[DFT (r2SCAN)] Ta3Si5C8 (Pm), substitutional B impurity at the Si site (site 3 of 5), substitution level 1/10: cell parameter a = 5.600 Å, lattice constant b = 3.147 Å, cell parameter along the c axis = 10.50 Å, ⟨d⟩ from the doped site to its 4 NNs = 1.744 Å, relative variation of the volume per atom = -2.325 %
[DFT (r2SCAN)] CsRbAuP (P21/m), S substituting for P, 1 in 8: cell parameter a = 6.380 Å, lattice constant b = 6.447 Å, cell parameter along the c axis = 6.752 Å, ⟨d⟩ from the doped site to its 2 NNs = 2.546 Å, relative variation of the volume per atom = -1.287 %